{"compound": "reaction Cu(dmap)2* → Cu(CH3N(CH3)CH2C(CH3)O)(dmap)* + H* on Al-terminated θ-CuAl2(001) precovered with 2.7 CH3CH(CH2)CH3 per nm²", "system": "1.83 nm² cell, dmap: 1-dimethylamino-2-propoxide", "method": "harmonic transition-state theory on rev-vdW-DF2", "remark": "this method missed its lab check on clean surfaces' barriers; the surface itself rearranges; the search may have missed a lower arrangement of the layer; any barrier to entering the layer is left out; may be too fast, as any rise to the separated fragments isn't counted", "log10 of the reactive sticking coefficient at 300 °C, neglecting site blocking by the layer": 0.0}
{"compound": "reaction Ru(dmbd)(CO)3* → Ru(CH3C(CH2)C(CH2)CH2)(CO)3* + H* on Ru(10-15) precovered with 11.8 H per nm²", "system": "1.69 nm² cell, dmbd: 2,3-dimethylbutadiene", "method": "harmonic transition-state theory on r2SCAN+rVV10//rev-vdW-DF2", "remark": "the same calculation in rev-vdW-DF2 missed its lab check on clean surfaces' barriers; may be too fast, as any rise to the separated fragments isn't counted", "log10 of the reactive sticking coefficient at 300 °C, neglecting site blocking by the layer": 0.0}
{"compound": "reaction Rh(CH2CHCHCH2)(Cp)* → Rh(CH2CHCHCH2)* + (Cp)* on Rh(111) precovered with 12.7 H per nm²", "system": "lateral cell area: 1.57 nm²", "method": "harmonic transition-state theory on r2SCAN+rVV10//rev-vdW-DF2", "remark": "the same calculation in rev-vdW-DF2 missed its lab check on clean surfaces' barriers; the slab's lower magnetic state isn't used; may be too fast, as any rise to the separated fragments isn't counted", "log10 of the reactive sticking coefficient at 300 °C, neglecting site blocking by the layer": 0.0}
{"compound": "the reaction CH3CH(CH3)OH* → CH3CH(CH2)OH* + H* on Mo(110) precovered with 10.7 O per nm²", "system": "1.12 nm² cell", "method": "harmonic transition-state theory on rev-vdW-DF2", "remark": "this method missed its lab check on clean surfaces' barriers; the layer has a lower arrangement that the search missed; the barrier may be too high, as the path starts above the reactants' lowest state; any barrier to entering the layer is left out; may be too fast, as any rise to the separated fragments isn't counted", "log10 of the reactive sticking coefficient at 300 °C, neglecting site blocking by the layer": -5.6}
{"compound": "dissociation of adsorbed MoCl5 into adsorbed MoCl4 and Cl on the H-covered, Si-terminated Mo3Si(110) surface (14.8 H nm⁻²)", "system": "lateral cell area: 1.35 nm²", "method": "harmonic transition-state theory on RPBE//rev-vdW-DF2", "remark": "the layer rearranges into a higher form than its reference, and a lower one may exist; a lower path, on which other bonds change too, may exist; any barrier to entering the layer is left out; may be too fast, as any rise to the separated fragments isn't counted", "log10 of the reactive sticking coefficient at 300 °C, neglecting site blocking by the layer": 0.0}
{"compound": "reaction Ir(cod)(Cp)* → Ir(cyclo[CCH2CH2CHCHCH2CH2CH])(Cp)* + H* on Ir(211) precovered with 5.5 H per nm²", "system": "1.82 nm² cell, cod: 1,5-cyclooctadiene", "method": "harmonic transition-state theory on r2SCAN+rVV10//rev-vdW-DF2", "remark": "the same calculation in rev-vdW-DF2 missed its lab check on clean surfaces' barriers; the barrier may be far too high, as the path may not begin at the reactant's lowest pose; may be too fast, as any rise to the separated fragments isn't counted", "log10 of the reactive sticking coefficient at 300 °C, neglecting site blocking by the layer": 0.0}
{"compound": "the reaction NiCp(NO)* → Ni(Cp)* + NO* on Al/Ni-terminated NiAl(110) precovered with 22.4 Ni per nm²", "system": "0.94 nm² cell", "method": "harmonic transition-state theory on RPBE//rev-vdW-DF2", "remark": "the surface itself rearranges; the layer rearranges into a higher form than its reference, and a lower one may exist; may be too fast, as any rise to the separated fragments isn't counted", "log10 of the reactive sticking coefficient at 300 °C": 0.0}